Crystal  Space group  Case  Functional  Remark  Result
tetragonal HfO4Si  I41/amd, #141  (H_{i} + B_{Si}) complex, defect charge -1, electron spin 1/2, point symmetry ~C1  DD-PBE0 on HSE06 geometries  this charge is never the stable one  total net spin on boron atoms 0.44 electrons; total net spin on hydrogen atoms 0.00 electrons; total net spin on hafnium atoms 0.07 electrons; total net spin on oxygen atoms 0.33 electrons; total net spin on silicon atoms 0.15 electrons
the reaction CH3OH* → CH2OH* + H* on Mo(321) precovered with 6.3 Br per nm²  -  1.11 nm² cell  harmonic transition-state theory on optB88-vdW//rev-vdW-DF2  the same calculation in rev-vdW-DF2 missed its lab check on clean surfaces' barriers; the layer rearranges into a higher form than its reference, and a lower one may exist  log10(kf/s⁻¹) at 200 °C 2.1; log10(kf/s⁻¹) at 300 °C 3.9; log10(kf/s⁻¹) at 400 °C 5.3; log10(k_rev/s⁻¹) at 300 °C, per site at unit coverages 5.2
bare Ti(0001)  -  ordered monolayer of the phosphonic acid C18H39O3P (R-PO(OH)2 → RPO3H* + ½ H2, R = octadecyl), 4.49 molecules per nm², 1 per cell  rev-vdW-DF2  r2SCAN+rVV10's magnetism here may be an artefact; without spin, though the layer may be magnetic  number of gauche torsions along the tails, Ng 0 per cell; number of adsorbate–surface bonds averaged over the molecules 4 per molecule; average distance from the adsorbate's O to the surface Ti atoms it is bonded to 2.18 Å
initially bare 4H-SiC(11-20) after adsorption of 18.6 F per nm²  -  lateral cell area of 1.07 nm²  r2SCAN+rVV10  a rebuilt layer, which a real surface needn't reach  number of back bonds broken in the simulation cell 16
InAlP2  P-4m2  interstitial As  r2SCAN with HSE06 band edges  a lower state may be missing  (+/0) defect level above the top of the valence band 1.08 eV; (+/0) defect level below the bottom of the conduction band 1.19 eV; (0/-) defect level above the top of the valence band 1.58 eV; (0/-) defect level below the bottom of the conduction band 0.68 eV
HfHNF* dissociation to HfHF* and N* on HfN(100) with mixed Hf/N termination  -  -  RPBE//rev-vdW-DF2  this method puts whole depositions too far uphill  energy change of the surface reaction, each species adsorbed on its own 2.52 eV
monoclinic HfO2  P21/c, #14  (Lu_{Hf} + Al_{Hf}) complex, charge -1, spin 1/2, about C1 symmetry, nucleus: O with 3 Hf at 2.10 to 2.15 Å and 1 O at 2.18 Å, 2.18 Å from the atom with the most spin  r2SCAN on HSE06 geometries  this charge is never the stable one  nuclear quadrupole coupling constant of ¹⁷O -5.55 MHz; net unpaired spin inside the atomic Voronoi polyhedron 0.406 electrons
cubic Al2Sc  Fd-3m, #227  isolated 1.53 nm thick (111) slab, 13 atomic layers thick, terminated on each side by Al 1.64 Å above the next Sc plane before relaxation, current in the [1-21] direction at 300 K  r²SCAN  not checked against measurements  ballistic Landauer conductance per width 7.76 G₀/nm; Sharvin conductance per unit cross section GSh/A 0.394 ×10¹⁵ S/m²; ballistic conductance per unit area relative to bulk 0.720; relative conductivity σ/σ_bulk (constant-τ approximation, same τ for both) 0.623